| compound | space group | method | result |
|---|---|---|---|
| tetragonal AuZnZr<sub>4</sub> | P4/mmm, no. 123 | r²SCAN | CIELAB lightness L* 80; CIELAB a* 0.00; yellowness (b*) -3; C* value in CIELAB color space 3 |
| hexagonal Al<sub>3</sub>Ca<sub>3</sub>MnSi<sub>2</sub> | P-62m, no. 189 | r2SCAN + SOC | magnetocrystalline anisotropy constant -0.079 MJ/m³; magnetocrystalline anisotropy energy -0.091 meV per magnetic atom; spin magnetisation 0.23 T |
| orthorhombic MnNi<sub>6</sub>Pt<sub>5</sub> | Cmmm, no. 65 | r²SCAN | average Bader volume of Mn 10.0 Å3; average Bader volume of Ni 10.4 Å3; average Bader volume of Pt 16.7 Å3 |
| Al8Ge | I4/mmm | r²SCAN | Al 3p projected DOS at the Fermi level (states/eV per Al atom) 0.23; Ge 4s projected DOS at the Fermi level (states/eV per Ge atom) 0.095; Ge 4p projected DOS at the Fermi level (states/eV per Ge atom) 0.30 |
| Y3MgNi14 | R3m | r²SCAN | maximum ρλ over the transport axes 21.3 ×10⁻¹⁶ Ω m²; transport spin polarization 19 % |
| orthorhombic lutetium oxycarbonate | Cmcm, no. 63 | r²SCAN | 5d-projected electron count per Lu site in the occupied bands 1.2; lutetium 5d band centre (filled states only, valence band top at zero) -2.93 eV; 4f-projected electron count per Lu site in the occupied bands 14; lutetium 4f band centre (filled states only, valence band top at zero) -1.96 eV; 2p-projected electron count per C site in the occupied bands 1.4; carbon 2p band centre (filled states only, valence band top at zero) -6.73 eV |
| rhombohedral Br<sub>8</sub>CdK<sub>3</sub>Na<sub>3</sub> | R-3m, no. 166 | r2SCAN+rVV10 | hole eff. mass (ab plane) 3.2 m_0; m<sub>h</sub>* (∥ c) 8.4 m_0 |
| Cs2SiTeS2 | C2/m | r2SCAN+rVV10 | calculated direct band gap 2.76 eV; calculated E<sub>g</sub> (with SOC) 2.65 eV |
| monoclinic CoN<sub>2</sub>Sr<sub>2</sub> | C2/m, no. 12 | r²SCAN | magnetic moment per atom 0.00 μB/atom |
| tetragonal Pt<sub>4</sub>Si<sub>3</sub>TaY<sub>2</sub> | P-4m2, no. 115 | r²SCAN | calculated E<sub>g</sub> (with SOC) 0.00 eV |
| cubic K<sub>4</sub>NaO<sub>12</sub>U<sub>3</sub> | Im-3m, no. 229 | r²SCAN | formation energy from the elements -2.81 eV/atom |
| orthorhombic MgSb<sub>2</sub> | Immm, no. 71 | r2SCAN+rVV10 | elastic shear modulus 27.3 GPa; Young's modulus (Y) 70.7 GPa; Poisson coefficient 0.29; density ρ 5.73 g cm⁻³; bulk modulus (K) 57.0 GPa; universal anisotropy index (5G_V/G<sub>R</sub> + K<sub>V</sub>/K<sub>R</sub> − 6) 1.6 |